First-principles data

SiHCl2 adsorbate on the Ni/Si-terminated NiSi(111) surface carrying 1.9 C2H5C5H4 per nm², cell cross-section 1.54 nm^2 by RPBE//rev-vdW-DF2 (remark: the same calculation in rev-vdW-DF2 missed its lab check on clean surfaces) => reaction energy to form it from the gases HCl, SiH4 and H2 -1.86 eV
clean monoclinic ZrO2(-111) slab, surface O atom (bonded to 3 Zr, and to Zr of the adsorbate; 0.3 Å below the adsorbate-free surface's top heavy atom) beside intact adsorbed ZrCp(NMe2)3, 0.75 nm⁻² coverage by r2SCAN+rVV10 => smallest bonded O–Zr distance 2.24 Å, longest O–Zr bond 2.40 Å, bond length between surface O and adsorbate Zr 2.13 Å
amorphous In-Zn mixed oxide with a molar In-to-Zn ratio of 5:1, O atom (bonded to 2 In and 2 Zn; to 3 In and 1 Zn without the defect; 2.76 Å from the defect) at an O vacancy holding two H (charge 0; as two H on metals; the missing O was bonded to 3 In; nearest metals In at 1.8 Å, In at 2.2 Å, In at 2.3 Å, In at 3.1 Å and In at 3.3 Å) by HSE06 on r2SCAN geometries (remark: such values missed their lab check; a learned potential made the glass; includes a lasting rearrangement of the glass) => nuclear quadrupole coupling constant C_Q of ¹⁷O 3.29 MHz
cubic C [Fd-3m], Cu in an interstitial site at the intrinsic (111) stacking fault, net charge +1 e by r2SCAN (VASP) (remark: not checked against measurements) => E_seg at the most favorable fault site, negative for attraction to the fault -1.180 eV
silicon nitride wet-etch step in which aqueous F⁻ with NH4⁺ breaks the Si-N bond of the model cluster Si(NH2)(OH)2-NHSiH3, extra explicit H2O: 3, etchant: 1 mol/L, preassociated, mechanism: associative by LC-ωPBE-D3(BJ)/SMD//B3LYP-D4 (remark: this method missed its lab check) => ΔG(separated reactants → product complex) at 25 °C -35.9 kJ mol⁻¹
organosilicate glass (SiCOH) with one methyl group to three Si (modelled as Si30C10O55H30), reaction Si-O + H2S → Si-SH + H-O of one molecule with one Si-O bond, at one 1.62 Å bond picked as typical, with the attacked Si bonded to 4 O, and the leaving O to 2 Si at an angle of 137° to the bond, with the molecule beside it, before it reacts by r2SCAN+rVV10 (remark: the glass is a bond-switching model) => r(Si_attacked–O_leaving) 1.62 Å, distance between the attacked Si and the S of the molecule 3.69 Å, d(S_molecule–H_transferred) 1.34 Å, O(leaving)–H(transferred) distance 2.53 Å
*MoOCl3 → *MoCl3 + *O on Mo(110) predosed with zinc to 14.3 atoms nm⁻², cell cross-section 1.12 nm^2 by harmonic transition-state theory on r2SCAN+rVV10//rev-vdW-DF2 (remark: the same calculation in rev-vdW-DF2 missed its lab check on clean surfaces' barriers; may be too fast, as any rise to the separated fragments isn't counted) => log10 of the forward rate coefficient in s⁻¹ at 200 °C -6.4, log10 of the forward rate coefficient in s⁻¹ at 300 °C -3.0, log10 of the forward rate coefficient in s⁻¹ at 400 °C -0.6, log10 of the reactive uptake coefficient per gas-surface collision at T = 300 °C -1.5
4H-SiC [P6_3mc], pair made of a vanadium-for-silicon substitution and a phosphorus-for-carbon substitution, 4H polytype, charge +2, on the C site with 4 Si at 1.89 Å and the Si site with 4 C at 1.88 to 1.89 Å, atom: V with 4 C at 1.90 to 2.31 Å, 1 P at 2.34 Å and 3 Si at 2.62 to 2.63 Å, part of the defect by r2SCAN => ground-state partial charge on vanadium from Bader analysis 1.55 e